First-principles data

Q: What does DFT (r2SCAN) give for an O atom (neighbours Ga at 1.79 Å (which has 3 O), Zn at 2.06 Å (4 O), In at 2.15 Å (6 O); 2.83 Å from the defect) at an O vacancy (charge +1; the missing O was bonded to 1 In, 1 Ga and 2 Zn; nearest metals Ga at 1.7 Å, In at 2.4 Å, Zn at 2.4 Å, Zn at 2.9 Å and Zn at 3.4 Å) in a-InGaZnO4 (cooling rate 270 K/ps) (remark: not checked against measurements; a learned potential made the glass; the structure isn't a minimum in HSE06; this form is never the stable one in HSE06)?
A: The contact hyperfine parameter for O-17 is -47.0 MHz, the principal ¹⁷O hyperfine coupling constant of smallest magnitude is -32.0 MHz, the intermediate-magnitude ¹⁷O A-tensor principal component is -32.9 MHz and the ¹⁷O hyperfine coupling Azz (largest-magnitude principal value) is -76.1 MHz.